{"formula": "LiMoO2", "sg": "F-43m", "xc": "DFT-r2SCAN", "formation enthalpy [eV per atom]": -2.06}
{"formula": "Na2YScO4", "sg": "I-4m2", "xc": "DFT-r2SCAN", "calculated density [g/cm^3]": 4.09, "energy relative to the most stable decomposition products [meV atom⁻¹]": 55, "crystal binding energy relative to isolated atoms [eV per atom]": 5.74}
{"formula": "KCuCoSe2", "sg": "Cccm", "xc": "DFT-PBE", "calculated bandgap energy [eV]": 0.00}
{"formula": "Cd2As2Te5", "sg": "C2", "xc": "DFT-HSE06", "calculated lowest direct bandgap [eV]": 1.75}